With r²SCAN+rVV10, we obtain for Ga-doped rutile TiO₂ with 1 Ga replacing Ti and 1 interstitial H per 16 formula units (space group P1, fully optimized lattice, most stable atomic arrangement found) (remark: not checked against measurements; the rutile cell can't hold a distortion that may lower it) an oxygen character of the valence-band-edge states of 0.97, a normalised weight w_Ti at the conduction band edge of 0.95 and a normalised weight w_O at the conduction band edge of 0.05.

Calculations on the rutile polymorph of TiO₂ ((101) thin film commensurately strained to RuO₂, film space group P21/c) with r²SCAN+rVV10 (remark: not checked against measurements) yield an oxygen character of the valence-band-edge states of 0.97 and a normalised weight w_Ti at the conduction band edge of 0.96.

With r²SCAN+rVV10, we obtain for the perovskite polymorph of BaZrO₃ ((001) epilayer with -1% biaxial strain, sp. gr. I4/mcm) (remark: not checked against measurements) an oxygen character of the valence-band-edge states of 0.98, a normalised weight w_Zr at the conduction band edge of 0.88, a normalised weight w_Ba at the conduction band edge of 0.07 and a normalised weight w_O at the conduction band edge of 0.05.

Calculations on the rutile polymorph of TiO₂ ((100) epilayer with 0% biaxial strain, sp. gr. P42/mnm) with r²SCAN+rVV10 (remark: not checked against measurements) yield an oxygen character of the valence-band-edge states of 0.97 and a normalised weight w_Ti at the conduction band edge of 0.96.

With r²SCAN+rVV10, we obtain for the 8-formula-unit CaTiO₃ perovskite supercell with 1 Al substituted for Ti and 1 F for O (space group P1, fully optimized lattice, most stable atomic arrangement found) (remark: not checked against measurements) an oxygen character of the valence-band-edge states of 0.94 and a normalised weight w_Ti at the conduction band edge of 0.94.

With r²SCAN+rVV10, we obtain for Ga-doped anatase TiO₂ with 1 Ga on the Ti sublattice and 1 Li at interstitial sites per 8 f.u. (space group P222, fully optimized lattice, most stable atomic arrangement found) (remark: not checked against measurements) an oxygen character of the valence-band-edge states of 0.97 and a normalised weight w_Ti at the conduction band edge of 0.98.

Calculations on Sr-site-substituted SrTiO₃ in the perovskite structure (1 Ba per 4 f.u.) ((001) film at +3% biaxial strain, space group Pmm2) with r²SCAN+rVV10 (remark: not checked against measurements; for one orientation of the dopants; its symmetry isn't settled) yield an oxygen character of the valence-band-edge states of 0.99, a normalised weight w_Ti at the conduction band edge of 0.91 and a normalised weight w_O at the conduction band edge of 0.07.

With r²SCAN+rVV10, we obtain for the rock-salt phase of MgO ((001) film at 0% biaxial strain, space group Fm-3m) (remark: not checked against measurements) an oxygen character of the valence-band-edge states of 0.98, a normalised weight w_O at the conduction band edge of 0.51 and a normalised weight w_Mg at the conduction band edge of 0.49.

With r²SCAN+rVV10, we obtain for Ti-site-substituted SrTiO₃ in the perovskite structure (1 Hf per 4 f.u.) ((001)-oriented film under -3% biaxial strain, space group P4) (remark: not checked against measurements; for one orientation of the dopants) an oxygen character of the valence-band-edge states of 0.96 and a normalised weight w_Ti at the conduction band edge of 0.96.

With r²SCAN+rVV10, we obtain for the rock-salt phase of BeO (stress-free, space group Fm-3m) (remark: not checked against measurements; the rock-salt cell is probably only metastable; the structure is a saddle, not a minimum) an oxygen character of the valence-band-edge states of 0.97, a normalised weight w_Be at the conduction band edge of 0.64 and a normalised weight w_O at the conduction band edge of 0.36.

With r²SCAN+rVV10, we obtain for a (111)-oriented SrTiO₃/SrZrO₃ perovskite superlattice (2/2 cation-layer stacking, stress-free Pc structure) (remark: not checked against measurements) an oxygen character of the valence-band-edge states of 0.96, a normalised weight w_Ti at the conduction band edge of 0.82 and a normalised weight w_Zr at the conduction band edge of 0.10.

Calculations on a (001)-oriented TiO₂/GeO₂ superlattice in the rutile structure (alternating 2 and 2 cation layers, stress-free, space group P4̄21m) with r²SCAN+rVV10 (remark: not checked against measurements) yield an oxygen character of the valence-band-edge states of 0.99, a normalised weight w_Ti at the conduction band edge of 0.85, a normalised weight w_Ge at the conduction band edge of 0.09 and a normalised weight w_O at the conduction band edge of 0.05.

Calculations on perovskite SrTiO3 with 1 Sr vacancy and 1 O vacancy in 4 formula units (lowest arrangement found, stress-free, space group P1) with r²SCAN+rVV10 (remark: not checked against measurements) yield an oxygen character of the valence-band-edge states of 0.97 and a normalised weight w_Ti at the conduction band edge of 0.94.

With r²SCAN+rVV10, we obtain for the perovskite polymorph of CaTiO₃ (Pnma, fully optimized at zero pressure) (remark: not checked against measurements) an oxygen character of the valence-band-edge states of 0.96, a normalised weight w_Ti at the conduction band edge of 0.94 and a normalised weight w_O at the conduction band edge of 0.05.

With r²SCAN+rVV10, we obtain for a (001)-oriented rock-salt MgO/BeO superlattice (P21 phase, 1/1 stacking of cation planes, no applied stress) (remark: not checked against measurements; the rock-salt cell is probably only metastable) an oxygen character of the valence-band-edge states of 0.94, a normalised weight w_O at the conduction band edge of 0.50, a normalised weight w_Be at the conduction band edge of 0.34 and a normalised weight w_Mg at the conduction band edge of 0.16.

Calculations on Al-doped rutile TiO₂ with 1 Al replacing Ti and 1 interstitial H per 8 formula units (lowest-energy configuration found, (101) film coherently strained to MoO₂, space group P1) with r²SCAN+rVV10 (remark: not checked against measurements; for one orientation of the dopants) yield an oxygen character of the valence-band-edge states of 0.95, a normalised weight w_Ti at the conduction band edge of 0.92 and a normalised weight w_O at the conduction band edge of 0.08.